low-density amorphous structure of InGaZnO4 at 4.75 grams per cubic centimetre, Zn atom (bonded to 4 O at 1.96 to 2.04 Å), non-defective cell, melt-quench realization 7 / LAK on r2SCAN geometries (remark: such values missed their lab check; a learned potential made the glass) / quadrupole coupling C_Q of ⁶⁷Zn: -13.5 MHz